First-principles data

ScNi, (110)-oriented slab, about 9 Å thick, with Pd for the outermost Ni
functional: LDA
density of electronic states g(E) within roughly 0.2 eV on either side of the Fermi level: 0.697 states/eV per atom

Ba2Sr3Ca4 in C2/m, neutral Sr vacancy (next to 3 Ba, 7 Ca and 2 Sr), 36-atom cell, from the pure elements
functional: PET-OMAD-S (machine-learned potential)
energy of formation: 0.87 eV

TiSi6C7 in Imm2, Ge substituting for Si (site 1 of 3), 3.33% Ge
functional: HSE06
calculated widest gap in the density of states around EF: 1.992 eV
calculated HOMO-LUMO gap: 1.992 eV

B4P3As in P3m1, (11-20) surface, 8.1 Å film
functional: PET-MAD-S 1.6+D3(BJ) (machine-learned potential)
E_surf: 1.94 J m⁻²